Computed values

## ScPt3Al2 [P63/mmc], neutral Sc-on-Al antisite, 48-atom cell
r2SCAN results
average displacement of first-nearest-neighbor atoms away from the defect site: 0.061 Å
maximum host-atom displacement: 0.095 Å

## hexagonal Ta2Nb4CN5 [P-6m2, No. 187], neutral Nb-on-Ta antisite (Nb_{Ta}), 48-atom supercell, referenced to the pure elements
HSE06 results
remark: doubtful: it includes the strain energy of another functional's geometry
ΔE_f: 0.03 eV

## monoclinic FeAs4 [C2/m, No. 12], C at the As position (C_{As}) (next to 3 As and 1 Fe), 1 of 24 replaced
PBEsol results
density of states within about 0.4 eV of the Fermi energy: 0.488 states/eV per atom

## Cs2CuAuCl2Br4 [I4/mmm], (100) surface, 14.9 Å film
HSEsol results
computed bandgap: 1.60 eV

## tetragonal CrCu8 [I4/mmm, No. 139]
OFR2 results
density of states within about 0.2 eV of the Fermi energy: 0.370 states/eV per atom
near-E_F spin polarization: -4.09 %
maximum spin magnetic moment on a single atom: 3.474 μ_B

## trigonal Ba3LaSn2O9 [P-3m1, No. 164], neutral Ba monovacancy (V_{Ba}) (site 1 of 2), 30-atom supercell, referenced to the pure elements
r²SCAN+rVV10 results
ΔE_f: 10.43 eV

## Zr4Ti3N7 [P-1], neutral Zr-on-Ti antisite (site 1 of 2), 28-atom cell
PBEsol results
density of states within about 0.4 eV of the Fermi energy: 0.364 states/eV per atom

## Sr9In3O2 [P-3], Ga substituting for In (site 1 of 2), 1 in 9
r²SCAN+SOC results
density of states within about 0.4 eV of the Fermi energy: 0.772 states/eV per atom

## CuSn2 [Fm-3m]
r2SCAN results
remark: doubtful
density of states within about 0.4 eV of the Fermi energy: 0.454 states/eV per atom

## orthorhombic Sr2Pd3 [Cmce, No. 64]
PBEsol results
Debye temperature (elastic): 225.4 K

## monoclinic CsClF2 [C2/m, No. 12], (100) facet, 12.5 Å slab
TPSS results
electron affinity: 2.98 eV

## stannite Cu2CdSnSe4 [I-42m], Sc substituting for Cu, 1 in 10
optPBE-vdW results
remark: doubtful: it includes the strain energy of another functional's geometry
ΔE_sub: -1.95 eV

## Ti6AuGa5 [Immm], (001) surface, 11.8 Å film
r2SCAN results
average nearest-neighbor distance: 2.755 Å
separation of the film's two opposite outermost atomic planes: 10.11 Å
min. internuclear distance: 2.732 Å

## Ca2Pd2Si [Fdd2], neutral Pd-on-Ca antisite, 30-atom cell, from the pure elements
r2SCAN results
ΔE_f: 1.17 eV

## W2MoSiC4 [P3m1], (11-20) surface, 4.7 Å film
mTASK results
computed bandgap: 0.28 eV

## tetragonal VPt14Zn [P4/mmm, No. 123], neutral O in an interstitial position (O_{i}), 32 atoms per supercell
PBEsol results
density of states within about 0.4 eV of the Fermi energy: 1.008 states/eV per atom

## rhombohedral Pt2PdSi4 [R-3m, No. 166], neutral N in an interstitial position (N_{i}), 28 atoms per supercell
BLYP results
density of states within about 0.4 eV of the Fermi energy: 0.329 states/eV per atom

## tetragonal NaBaAgSnSe4 [I-4, No. 82]
HSE06 results
computed largest gap near E_F: 1.673 eV
computed HOMO-LUMO energy gap ΔE_HL: 1.673 eV

## SnSbSe3 [R-3]
HSE06+D3(BJ) results
median energy of optical excitations: 3.481 eV

## hexagonal Ta4GaC3 [P63/mmc, No. 194], N at the C position (N_{C}) (site 1 of 2), x_N = 16.7%
PBEsol results
density of states within about 0.4 eV of the Fermi energy: 0.317 states/eV per atom

## rhombohedral CaSiF6 [R-3, No. 148], neutral Si monovacancy (V_{Si}), 32-atom supercell, referenced to the pure elements
r2SCAN results
ΔE_f: 20.83 eV

## orthorhombic BaPtBi3 [Pmn21, No. 31]
PBEsol results
remark: without LO-TO splitting
highest Γ-point phonon frequency: 143 cm-1

## rhombohedral HfZr2N [R-3m, No. 166], (11-20) facet, 4.8 Å slab
PBEsol results
work function: 3.30 eV

## tetragonal MnTe4 [P4/mcc, No. 124]
r2SCAN results
remark: not the ground state; doubtful: it relaxed to a cell whose proportions differ from the given one's by over 8%
c44: -1.56 GPa
highest Gamma-point phonon wavenumber of the calculated cell: 157.4 cm-1
maximum spin magnetic moment on a single atom: 4.386 μ_B

## monoclinic ZrF4 [P21/c, No. 14], (001) facet, 3.8 Å slab
WC results
remark: doubtful: it includes the strain energy of another functional's geometry
γ_surf: 0.53 J/m²

## trigonal IrAg2CuAl4 [P3m1, No. 156], Ni at the Ir position (Ni_{Ir}), 1 of 4 replaced
r2SCAN results
density of states within about 0.4 eV of the Fermi energy: 0.222 states/eV per atom

## monoclinic Zr2Ta3Ge4 [P21/c, No. 14], (010) facet, 10.4 Å slab
HSE06 results
computed bandgap: 0.00 eV

## MgScPdNi [F-43m], neutral Mg vacancy, 32-atom cell, from the pure elements
OFR2 results
remark: doubtful: it includes the strain energy of another functional's geometry
ΔE_f: 2.33 eV

## trigonal KLi2LuSb2 [P-3m1, No. 164], (11-20) facet, 4.6 Å slab
HSE06 results
IP: 3.99 eV

## tetragonal LaTi2Ir2 [I4/mmm, No. 139], neutral Ir-on-Ti antisite (Ir_{Ti}), 25-atom supercell, referenced to the pure elements
HSE06 results
remark: doubtful: it includes the strain energy of another functional's geometry
ΔE_f: 0.87 eV

## InGaSb2 [Pmc21], Sn substituting for In, 1 in 8
LDA results
remark: doubtful: it includes the strain energy of another functional's geometry
ΔE_sub: 0.62 eV

## tetragonal Ta4Ru5Zn [P4/mmm, No. 123]
PBEsol results
volume per atom: 15.1 A^3/atom